Calculated properties

- Rb2NaAuF6 (I4/m): DFT-r2SCAN V/N 16.8 Å3/atom
- Ti3VGa2 (P-3m1): DFT-r2SCAN V/N 15.5 Å3/atom
- LaGaF6 (Fm-3m): r²SCAN shifted to the HSE06 gap photon energy hν at the 10 per micron onset of direct absorption 9.13 eV, direct optical absorption coefficient α at λ = 589 nm 0.00 per μm, photovoltaic efficiency limit of a 0.5 μm film from direct optical transitions 0.0 %
- C5H5BF3NO (P-1): r²SCAN+rVV10 absolute value of eQV_zz/h at the oxygen nucleus 7.31 MHz, highest-frequency O NQR line 2.04 MHz, zz component of the N electric-field-gradient tensor in its principal axis system -4.33 ×10²¹ V/m², η_Q(N) 0.41, absolute value of eQV_zz/h at the nitrogen nucleus 2.14 MHz, highest-frequency N NQR line 1.82 MHz
- Y7FeI12 (R-3): r²SCAN+rVV10 B_0 22 GPa
- CoMnCr4S8 (F-43m): DFT-r2SCAN V/N 17.9 Å3/atom
- BaMg2OsH8 (P42/mmc): GW (G0W0@r²SCAN) calculated direct gap E_g^dir 4.01 eV, renormalisation factor Z at the valence-band maximum 0.77, Z_CBM 0.82, calculated E_g (with SOC) 3.77 eV, calculated lowest direct energy gap with spin–orbit effects 3.82 eV
- ZrFe6Ge6 (P6/mmm): DFT-r2SCAN 4d-projected local density of states at the Fermi level per eV per zirconium atom 0.57, 3d-projected local density of states at the Fermi level per eV per iron atom 0.21, 4s-projected local density of states at the Fermi level per eV per germanium atom 0.012, 4p-projected local density of states at the Fermi level per eV per germanium atom 0.077